Calculated properties

LDA on r²SCAN+rVV10 geometries run on two Sc atoms substituting for Al, paired, at the 180° domain wall on (11-20) in wurtzite AlN, the armchair inversion boundary, charge 0, defect at (0.333, 0.667, 0) and (-0.667, -0.333, 0) of the non-polar parent's cell, one defect per 107 Å² of wall, wall moving held flat (remark: not checked against measurements) finished: highest overall climb for the wall to pass the defect (easier direction) = 2.055 eV, highest overall climb for the wall to pass the defect (harder direction) = 2.056 eV, barrier for the same area of wall without the defect = 1.946 eV
PBEsol on r²SCAN+rVV10 geometries run on paired Al_Hf and V_O at the 180° DW on (010) in o-Hf0.5Zr0.5O2 (Pca2_1), with the tetragonal pattern kept and the polar layers in register, cations ordered in planes that alternate along c, charge +1, defect at (0, 0, 0) and (-0.25, -0.25, -0.25) of the non-polar parent's cell, 3-fold O site, one defect per 53 Å² of wall, wall moving with oxygen staying in its cation tetrahedron (remark: not checked against measurements; the defect partly reverses its neighbours; the wall slides freely from some places; only estimated from the clean wall's barrier; uncorrected for its images' field, which can attract the wall) finished: highest overall climb for the wall to pass the defect (easier direction) = 0.970 eV, highest overall climb for the wall to pass the defect (harder direction) = 1.608 eV
PBEsol on r²SCAN+rVV10 geometries run on paired Y_Hf and V_O at the 180° DW on (100) in o-HfO2 (Pca2_1), with the tetragonal pattern kept and the polar layers in register, charge +1, defect at (0.5, 0, 0.5) and (0.25, -0.25, 0.25) of the non-polar parent's cell, 3-fold O site, one defect per 51 Å² of wall, wall moving with oxygen staying in its cation tetrahedron (remark: not checked against measurements; the wall slides freely from some places; the fixed cell favours places midway through a step; depends on the cell's width; uncorrected for its images' field, which can attract the wall) finished: highest overall climb for the wall to pass the defect (easier direction) = 0.801 eV, highest overall climb for the wall to pass the defect (harder direction) = 1.027 eV